Simulation summary

CuZnOS (11-20) surface [P3m1], 6.6 Å film
functional: vdW-DF2
density of states within about 0.2 eV of the Fermi level: 0.470 states/eV per atom

Ni5As2 [Ibam]
functional: SevenNet-0 (machine-learned potential)
energy of formation: -0.3 eV per atom
measured: Ni5As2 (P63cm): formation enthalpy -251.1 kJ/mol (single crystal, 298.15 K)

HfZr3C2 [P-3m1], Ta on the Hf site, 25% Ta
functional: r2SCAN
lattice constant a: 6.608 Å
lattice constant c: 5.385 Å
mean distance from the doped site to its 3 nearest neighbours: 2.176 Å
change in volume per atom: -1.290 %

AgNO3 [P21212], (001) surface, 20.4 Å film
functional: PET-OMAD-S (machine-learned potential)
surface energy: 0.2 J/m²

Ti12InSn3 [Pmmm], neutral missing Ti atom (site 3 of 5), 32-atom cell
functional: r2SCAN
mean outward shift of the defect site's first shell of neighbours: 0.000 Å
largest shift of a host atom: 0.125 Å

Mg2ZrSc5Ru4 [I4/mmm]
functional: rMS-RPBEl
density of states within about 0.4 eV of the Fermi level: 0.482 states/eV per atom

Cs2MnI6 [Fm-3m]
functional: PBEsol+U+SOC
largest spin moment on one atom: 4.172 μB
largest orbital moment on one atom, in size: 0.051 μB

In2AlTeSe2 [Cm]
functional: rev-vdW-DF2
hole mass (harmonic mean over directions): 0.173 m_e

Ti2V5W5 [P3m1], neutral Ti vacancy (14-fold site), 36-atom cell, from the pure elements
functional: HSE06
remark: doubtful: it includes the strain energy of another functional's geometry
defect formation energy: 3.4 eV

Ba3ScFe2O9 [P-3m1], neutral missing Ba atom (site 1 of 2), 30-atom cell, from the pure elements
functional: HSE06
remark: doubtful: it includes the strain energy of another functional's geometry
defect formation energy: 10.0 eV

RbPtO6I (11-20) surface [P312], 10.4 Å film
functional: HSE06
ionization potential: 7.0 eV

Ba8Zn3HgAs2P6 [P1]
functional: N12
remark: doubtful: it includes the strain energy of another functional's geometry
energy of formation: -0.8 eV per atom

Sc2NO (110) surface [C2/c], 9.5 Å film
functional: HSE06
density of states within about 0.2 eV of the Fermi level: 0.221 states/eV per atom

In4Ga2PAs5 [Pmm2]
functional: HISS
calculated widest gap near the Fermi level: 1.113 eV
calculated gap between filled and empty levels: 1.113 eV

Nb4Pt (100) surface [C2/m], 13.2 Å film
functional: TASK
density of states within about 0.2 eV of the Fermi level: 0.929 states/eV per atom

Cd3HgO4 (110) surface [Pmn21], 9.6 Å film
functional: HSE06
calculated smallest direct gap: 1.534 eV

MgAg3In3, (0001)-oriented film, about 11 Å thick (on the ordered crystal's own axes), with Zn for the outermost In
functional: r2SCAN
calculated band gap: 0.0 eV

K3Ta2FeO9 [P-3m1], neutral K vacancy (site 1 of 2), 30-atom cell
functional: HSEsol
calculated widest gap near the Fermi level: 0.947 eV
calculated gap between filled and empty levels: 0.000 eV
net spin moment of the cell: 7 μB
largest spin moment on one atom: 2.666 μB

RbLiZnS2 [I-4m2]
functional: r2SCAN
mean electron mass: 0.28 electron masses

ZrPd2Si2 [Cmc21], (010) surface, 16.8 Å film
functional: PET-OMAD-S (machine-learned potential)
surface energy: 1.9 J/m²

Mg2RuH6 (111) surface [Fm-3m], 15.2 Å film
functional: HSE06
surface energy: 0.5 J/m²

Ti3TaMo8 [Immm]
functional: PET-OMat-S (machine-learned potential)
shear modulus (Hill average): 70.48 GPa
Young's modulus (Hill average): 189.5 GPa
Poisson's ratio (Hill average): 0.344
longitudinal speed of sound in a polycrystal: 5.603 km/s
transverse speed of sound in a polycrystal: 2.731 km/s
elastic Debye temperature: 362.6 K

Sn2PtS4Se2 [Cm]
functional: PET-OMat-S+D3(BJ) (machine-learned potential)
remark: doubtful: it relaxed to a cell whose proportions differ from the given one's by over 8%
volume: 21 Å³ per atom

Sr2Bi2O2Te3 (010) surface [C2/m], 8.5 Å film
functional: r2SCAN+D4
ionization potential: 4.4 eV

K2NaIrH6 [Fm-3m], (110) surface, 8.5 Å film
functional: r2SCAN+SOC
surface energy: 0.5 J/m²

Mg2ZnN2 (100) surface [C2/m], 9.3 Å film
functional: r2SCAN
ionization potential: 4.7 eV

Cu2HgGeS2Se2 (110) surface [Fmm2], 11.2 Å film
functional: PBEsol
surface energy: 0.6 J/m²

MgLaCuP2 [P3m1]
functional: mBEEF
hole mass (harmonic mean over directions): 0.464 m_e

HfZr2Ga2 (100) surface [P4/mbm], 10.8 Å film
functional: r2SCAN+rVV10
calculated band gap: 0.0 eV

Mg2GaAlIn2O8 [Cm]
functional: r2SCAN
volume: 11 Å³ per atom

TaCrGaC [P-3m1], Si on the C site (next to 6 Cr), 1 in 8
functional: HISS
spin polarisation near the Fermi level: 13.15 %
net spin moment of the cell: 24.12 μB
largest spin moment on one atom: 3.120 μB

CaPS3, neutral missing Ca atom in a sheet, 40-atom cell
functional: LDA
net spin moment of the cell: 2 μB
largest spin moment on one atom: 0.337 μB